Calculated properties

[HSE06 hybrid DFT] interstitial H near the Si(110)/SiO2 interface, depth of 3.0 Å in amorphous SiO2 from interface 2, 1 O neighbor(s) in charge state +1, 1 Si neighbor(s) in charge state -1 (remark: one site in one model; one charge is only metastable; its depth differs with its charge; this method missed its lab check): transition level above valence band of Si (+1/-1) = 1.30 eV, transition level below conduction band of Si (+1/-1) = -0.17 eV, transition level above valence band of amorphous SiO2 (+1/-1) = 4.89 eV, transition level below conduction band of amorphous SiO2 (+1/-1) = 2.58 eV